Computed values

We ran transition-state theory on r²SCAN+rVV10 on bis(ethylcyclopentadienyl)ruthenium adsorbed on a full inhibitor layer of aniline (bound by aniline → C6H6N* + ½ H2; 3.3 per nm²), less one molecule per cell, on clean (10-10) surface of ruthenium (0.92 nm² cell, gas at 10 Pa) (remark: not checked against measurements; crowded by its periodic images; r2SCAN+rVV10's magnetism here may be an artefact; with estimated vibrations) and found that its log10 of the equilibrium site occupancy (fraction of sites) by the intact molecule at 250 °C, neglecting reactions is -2.0.
We ran transition-state theory on optB88-vdW//r²SCAN+rVV10 on (cyclopentadienyl)tris(dimethylamido)hafnium adsorbed on low-cristobalite SiO2(101) carrying 4.9 Si-H moieties per nm² (1.63 nm² cell, gas at 10 Pa) (remark: not checked against measurements) and found that its log10 of the equilibrium site occupancy (fraction of sites) by the intact molecule at 250 °C, neglecting reactions is -7.8.
We ran transition-state theory on rev-vdW-DF2//r²SCAN+rVV10 on tetrakis(dimethylamido)hafnium adsorbed on a full inhibitor layer of butanethiol (bound by BuSH → C4H9S* + ½ H2; 6.1 per nm²) on clean (110) surface of tungsten (1.48 nm² cell, gas at 10 Pa) (remark: not checked against measurements; with estimated vibrations) and found that its log10 of the equilibrium site occupancy (fraction of sites) by the intact molecule at 250 °C, neglecting reactions is -12.1.
We ran transition-state theory on HSE06-D3(BJ)//r²SCAN+rVV10 on trichloro(cyclopentadienyl)hafnium adsorbed on a full inhibitor layer of acetic acid (bound by AcOH + OH* → C2H3O2* + H2O; 6.7 per nm²) on a-HfO2 slab with 6.7 surface OH per nm² (1.19 nm² cell, gas at 10 Pa) (remark: not checked against measurements; one patch of a glass that a learned potential made; with estimated vibrations) and found that its log10 of the equilibrium site occupancy (fraction of sites) by the intact molecule at 250 °C, neglecting reactions is -4.5.
When bis(ethylcyclopentadienyl)ruthenium adsorbed on a full inhibitor layer of (dimethylamino)trimethylsilane (bound by SiMe3(NMe2) → SiMe3(NMe2)*; 0.9 per nm²) on amorphous Al2O3 with a surface F density of 7.2 nm⁻² (1.11 nm² cell, gas at 10 Pa) is calculated with transition-state theory on rev-vdW-DF2//r²SCAN+rVV10 (remark: not checked against measurements; crowded by its periodic images; one patch of a glass that a learned potential made; the slab has a lower form; with estimated vibrations), the log10 of the equilibrium site occupancy (fraction of sites) by the intact molecule at 250 °C, neglecting reactions is -5.7.
When bis(ethylcyclopentadienyl)ruthenium adsorbed on a full inhibitor layer of octylphosphonic acid (bound by OctPO3H2 → PC8H18O3* + ½ H2; 5.4 per nm²) on bare Cu(111) (1.48 nm² cell, gas at 10 Pa) is calculated with transition-state theory on r²SCAN+rVV10 (remark: not checked against measurements; with estimated vibrations), the log10 of the equilibrium site occupancy (fraction of sites) by the intact molecule at 250 °C, neglecting reactions is -10.4.
We ran transition-state theory on r²SCAN+rVV10 on HfCl4 adsorbed on a full inhibitor layer of butanethiol (bound by BuSH → C4H9S* + ½ H2; 5.0 per nm²) on Mo(110) surface covered by half a monolayer of oxygen on triply coordinated sites in a (2×1) pattern (1.82 nm² cell, gas at 10 Pa) (remark: not checked against measurements; with estimated vibrations) and found that its log10 of the equilibrium site occupancy (fraction of sites) by the intact molecule at 250 °C, neglecting reactions is -8.6.
We ran transition-state theory on r²SCAN+rVV10 on MoO2Cl2 adsorbed on a full inhibitor layer of isopropanol (bound by iPrOH → C3H7O* + ½ H2; 5.0 per nm²) on bare TiN(100) (1.78 nm² cell, gas at 10 Pa) (remark: not checked against measurements; its electronic state is in doubt; the adsorbed precursor is ionized, so this holds only at about one per cell; with estimated vibrations) and found that its log10 of the equilibrium site occupancy (fraction of sites) by the intact molecule at 400 °C, neglecting reactions is -6.4.